ωB97M-V/SMD//B3LYP-D4 with no outer waters gives aqueous [Ir(OH)(H2O)5]²⁺ (octahedral, singlet) an IAO partial charge of Ir of 1.37 e, an average IAO charge per water ligand of 0.24 e, a net IAO charge on coordinated hydroxide of -0.55 e and a max q_IAO(H) of 0.453 e.

ωB97M-V/SMD//B3LYP-D4 with no outer waters gives aqueous [IrCl3(H2O)3]⁺ (octahedral, doublet) an IAO partial charge of Ir of 1.39 e, an average net charge per Cl ligand from IAO population analysis of -0.38 e, an average IAO charge per water ligand of 0.25 e, a max q_IAO(H) of 0.462 e and a net spin population (α − β) on Ir of 0.76.

ωB97M-V/SMD//B3LYP-D4 with no outer waters predicts that the water-solvated [Ir(NH3)6]⁴⁺ cation (octahedral, spin multiplicity 2) has an IAO partial charge of Ir of 1.62 e, an average IAO charge per NH3 ligand of 0.40 e, a max q_IAO(H) of 0.380 e and a net spin population (α − β) on Ir of 1.01.

ωB97M-V/SMD//B3LYP-D4 with no outer waters predicts that [Ir(OH)4(H2O)2] in water (octahedral, spin multiplicity 2) has an IAO partial charge of Ir of 1.67 e, a mean IAO partial charge on the OH ligands of -0.52 e, an average IAO charge per water ligand of 0.19 e, a max q_IAO(H) of 0.445 e and a net spin population (α − β) on Ir of 0.72.

ωB97M-V/SMD//B3LYP-D4 with no outer waters gives the aqueous [Ir(H2O)6]³⁺ ion (oct., spin mult. 1) an IAO partial charge of Ir of 1.42 e, an average IAO charge per water ligand of 0.26 e and a max q_IAO(H) of 0.458 e.

ωB97M-V/SMD//B3LYP-D4 with no outer waters gives aqueous [Ir(NH3)(H2O)5]³⁺ (octahedral, singlet) an IAO partial charge of Ir of 1.35 e, an intrinsic atomic orbital charge on the ammonia ligand of 0.38 e, an average IAO charge per water ligand of 0.25 e and a max q_IAO(H) of 0.458 e.